| Crystal | Space group | System | Method | Remark | Result |
|---|---|---|---|---|---|
| tetragonal Ba2CuO4 | I4/mmm, tetragonal | neutral oxygen vacancy defect (VO) (next to 1 Cu), 35-atom cell | PBEsol+DMFT | - | largest lasting moment of a d shell in the paramagnet 0.199 μB; largest instantaneous moment of a d shell 0.918 μB |
| hexagonal AlCo3Zr2 | P6_3/mmc, hexagonal | - | PBEsol+DMFT | - | largest lasting moment of a d shell in the paramagnet 0.132 μB; largest instantaneous moment of a d shell 1.448 μB; mass enhancement of the quasiparticles 1.246 |
| LiCa2TcH6 | Fm-3m | Mo substituting for Tc, 1 in 4 | PBEsol+DMFT | - | largest lasting moment of a d shell in the paramagnet 0.980 μB; largest instantaneous moment of a d shell 1.610 μB |
| cubic AsCu3S4 | P-43m, cubic | cobalt at the arsenic position (CoAs), 1 in 4 | PBEsol+DMFT | - | largest lasting moment of a d shell in the paramagnet 0.601 μB; largest instantaneous moment of a d shell 1.624 μB |
| Mn2IrGa | P4/mmm | Ge substituting for Ga, 1 in 8 | PBEsol+DMFT | not the ground state | largest lasting moment of a d shell in the paramagnet 2.934 μB; largest instantaneous moment of a d shell 3.239 μB |
| tetragonal antiperovskite AsCr3N | - | - | PBEsol+DMFT | - | largest lasting moment of a d shell in the paramagnet 1.265 μB; largest instantaneous moment of a d shell 2.436 μB; mass enhancement of the quasiparticles 2.326 |
| tetragonal Ge2Mn2Y | I4/mmm, tetragonal | neutral germanium vacancy defect (VGe), 25-atom cell | PBEsol+DMFT | - | largest lasting moment of a d shell in the paramagnet 3.485 μB; largest instantaneous moment of a d shell 3.645 μB |
| CaNi4O8 | R-3m | Au substituting for Ni (site 1 of 2), 1 in 8 | PBEsol+DMFT | - | largest lasting moment of a d shell in the paramagnet 1.764 μB; largest instantaneous moment of a d shell 1.835 μB |
| tetragonal Co2ScTi | P4/mmm, tetragonal | - | PBEsol+DMFT | - | largest lasting moment of a d shell in the paramagnet 0.304 μB; largest instantaneous moment of a d shell 1.613 μB |
| LaCu2O4 | I41/a | - | PBEsol+DMFT | - | largest lasting moment of a d shell in the paramagnet 0.312 μB; largest instantaneous moment of a d shell 0.864 μB; mass enhancement of the quasiparticles 2.139 |
| Mn2ZnGa | P4/mmm | neutral B interstitial, 32-atom cell | PBEsol+DMFT | - | largest lasting moment of a d shell in the paramagnet 3.032 μB; largest instantaneous moment of a d shell 3.292 μB |
| tetragonal HfNi2Si2 | I4/mmm, tetragonal | lithium at the silicon position (LiSi), 25% Li | PBEsol+DMFT | - | largest lasting moment of a d shell in the paramagnet 0.088 μB; largest instantaneous moment of a d shell 0.978 μB |
| trigonal Mo2S8TiV | P3m1, trigonal | - | PBEsol+DMFT | - | largest lasting moment of a d shell in the paramagnet 0.507 μB; largest instantaneous moment of a d shell 1.819 μB |
| trigonal BaO6RhSb | P312, trigonal | - | PBEsol+DMFT | - | largest lasting moment of a d shell in the paramagnet 1.334 μB; largest instantaneous moment of a d shell 1.845 μB |
| cubic InTi3 | Fm-3m, cubic | neutral titanium-on-indium antisite defect (TiIn), 32-atom cell | PBEsol+DMFT | - | largest lasting moment of a d shell in the paramagnet 1.345 μB; largest instantaneous moment of a d shell 2.003 μB |
| FeCo2Pd2 | P-1 | - | PBEsol+DMFT | - | largest lasting moment of a d shell in the paramagnet 2.548 μB; largest instantaneous moment of a d shell 2.784 μB |
| BaMnS2O8 | P321 | neutral O vacancy (4-fold site), 36-atom cell | PBEsol+DMFT | - | largest lasting moment of a d shell in the paramagnet 4.861 μB; largest instantaneous moment of a d shell 4.875 μB |
| trigonal CoNi3Pt2 | P3m1, trigonal | - | PBEsol+DMFT | - | largest lasting moment of a d shell in the paramagnet 1.436 μB; largest instantaneous moment of a d shell 1.845 μB; mass enhancement of the quasiparticles 2.894 |
| trigonal CoFeNi3 | P3m1, trigonal | gallium at the nickel position (GaNi) (site 6 of 6), 16.7% Ga | PBEsol+DMFT | - | largest lasting moment of a d shell in the paramagnet 1.959 μB; largest instantaneous moment of a d shell 2.453 μB |
| orthorhombic GeHf2Nb3Si2V | Amm2, orthorhombic | - | PBEsol+DMFT | - | largest lasting moment of a d shell in the paramagnet 0.356 μB; largest instantaneous moment of a d shell 1.874 μB; mass enhancement of the quasiparticles 1.154 |
| hexagonal perovskite barium nickelate | - | molybdenum at the nickel position (MoNi), 12.5% Mo | PBEsol+DMFT | - | largest lasting moment of a d shell in the paramagnet 0.881 μB; largest instantaneous moment of a d shell 1.520 μB |
| orthorhombic FeRu2Sc3Si3 | Amm2, orthorhombic | - | PBEsol+DMFT | - | largest lasting moment of a d shell in the paramagnet 0.384 μB; largest instantaneous moment of a d shell 1.736 μB; mass enhancement of the quasiparticles 1.398 |
| La6CoTe2 | P31m | neutral Co-on-Te antisite, 27-atom cell | PBEsol+DMFT | - | largest lasting moment of a d shell in the paramagnet 0.710 μB; largest instantaneous moment of a d shell 1.584 μB |
| trigonal Al9CoMoNb | P312, trigonal | neutral aluminum vacancy defect (VAl) (site 3 of 4), 36-atom cell | PBEsol+DMFT | - | largest lasting moment of a d shell in the paramagnet 0.422 μB; largest instantaneous moment of a d shell 1.771 μB |
| tetragonal Co2P2Y | P4/nmm, tetragonal | (100) facet, 3.9 Å film | PBEsol+DMFT | - | largest lasting moment of a d shell in the paramagnet 0.567 μB; largest instantaneous moment of a d shell 1.491 μB; mass enhancement of the quasiparticles 1.715 |
| LiPd2 | Fd-3m | neutral Li vacancy, 24-atom cell | PBEsol+DMFT | - | largest lasting moment of a d shell in the paramagnet 0.051 μB; largest instantaneous moment of a d shell 0.677 μB |
| tetragonal Ba2Nb5O9 | P4/mmm, tetragonal | carbon at the oxygen position (CO) (site 1 of 4), 1 in 18 | PBEsol+DMFT | - | largest lasting moment of a d shell in the paramagnet 0.188 μB; largest instantaneous moment of a d shell 1.598 μB |
| trigonal BaCoO2 | P3_121, trigonal | - | PBEsol+DMFT | - | largest lasting moment of a d shell in the paramagnet 2.824 μB; largest instantaneous moment of a d shell 2.858 μB |
| cubic Co2Rh | Fd-3m, cubic | iridium at the rhodium position (IrRh), 1 in 8 | PBEsol+DMFT | - | largest lasting moment of a d shell in the paramagnet 0.878 μB; largest instantaneous moment of a d shell 1.656 μB |
| orthorhombic Al2B2Ru3 | Cmmm, orthorhombic | (100) facet, 4.5 Å film | PBEsol+DMFT | - | largest lasting moment of a d shell in the paramagnet 0.323 μB; largest instantaneous moment of a d shell 1.532 μB; mass enhancement of the quasiparticles 1.183 |
| trigonal FeK3O9Ta2 | P-3m1, trigonal | neutral potassium vacancy defect (VK) (site 2 of 2), 30-atom cell | PBEsol+DMFT | - | largest lasting moment of a d shell in the paramagnet 2.778 μB; largest instantaneous moment of a d shell 3.062 μB |
| FePt3V2 | - | (010)-oriented film, about 11 Å thick ({110} on the underlying tetragonal axes), with Ni for the outermost Pt | PBEsol+DMFT | - | largest lasting moment of a d shell in the paramagnet 1.023 μB; largest instantaneous moment of a d shell 2.258 μB; mass enhancement of the quasiparticles 1.873 |